The initial uptake of tetraisopropoxohafnium with no inhibitor on bare Cu(111) vs. a-Al<sub>2</sub>O<sub>3</sub> (7.2 OH/nm²) (precursor gas at 10 Pa) was studied in transition-state theory on optB88-vdW//r²SCAN+rVV10 (no better than guessing on published processes) (remark: r2SCAN+rVV10 missed its lab check on sticking probabilities; first steps on ideal surfaces, not a film's selectivity; one patch of a glass that a learned potential made; the limits are for a further step that takes 1 s or no time; the slab has a lower form; this approach missed its lab check on selectivity; uptake on Al2O3 may be too high; uptake on Cu(111) may be too high), where its lower limit of log10 of the uptake-rate ratio Cu(111)/Al<sub>2</sub>O<sub>3</sub> at 250 °C equals -1.0, its lower limit of log10 of the uptake-rate ratio Cu(111)/Al<sub>2</sub>O<sub>3</sub> at 350 °C equals -2.1, its upper estimate of log10 of the uptake rate on Cu(111) relative to Al<sub>2</sub>O<sub>3</sub> at 250 °C equals 0.0 and its upper estimate of log10 of the uptake rate on Cu(111) relative to Al<sub>2</sub>O<sub>3</sub> at 350 °C equals -0.1.